First-principles data

crystal  space group  system  theory  remark  result
Y$_2$IrNi$_3$  R$\bar{3}$m, No. 166  -  M11-L  -  D(E) averaged from about 0.4 eV below to about 0.4 eV above E$_F$ 0.702 states/eV per atom
ordered SnS$_{0.5}$Se$_{1.5}$  P2/m, No. 10  2D sheet, 2L  PET-OMAD-S+D3(BJ) (machine-learned potential)  -  cleaving energy 0.62 J/m²
Zr$_4$Zn$_3$Al  P4/mmm, No. 123  neutral aluminum antisite on the zinc site (Al$_{\mathrm{Zn}}$) (site 1 of 2), calculated in a cell of 32 atoms  r²SCAN  -  average displacement of first-nearest-neighbor atoms away from the defect site 0.016 angstrom; greatest distance moved by any host atom 0.026 angstrom
Zr4CN3  P4/mmm  (110) surface, 4.6 Å film  HSE  doubtful: it includes the strain energy of another functional's geometry  E$_{surf}$ 1.69 J/m²
scandium(III) sulfide  R$\bar{3}$, No. 148  neutral scandium self-interstitial (Sc$_{\mathrm{i}}$), supercell size: 30 atoms, chemical potential limit: S-rich  GGA-PBEsol  -  defect formation enthalpy ΔH$_f$ 2.54 eV
Y$_4$SiSe$_3$  I4/mmm, No. 139  neutral selenium monovacancy (V$_{\mathrm{Se}}$) (site 2 of 2), calculated in a cell of 32 atoms  OFR2  -  D(E) averaged from about 0.4 eV below to about 0.4 eV above E$_F$ 0.379 states/eV per atom
La$_2$Ag$_4$AlCdIn$_2$  P4mm, No. 99  -  HSE  doubtful: it includes the strain energy of another functional's geometry  formation energy -0.32 eV/atom
RhCuAl$_2$  Fm$\bar{3}$m, No. 225  neutral aluminum monovacancy (V$_{\mathrm{Al}}$), calculated in a cell of 32 atoms  r²SCAN  -  D(E) averaged from about 0.4 eV below to about 0.4 eV above E$_F$ 0.348 states/eV per atom